Calculations on Co substituting for Ag in BaScAgS2Se in Cmcm (1 in 6) with PBEsol yield a net magnetic moment of the simulation cell (spin only) of 2 μB and a maximum local spin moment of 1.570 μB.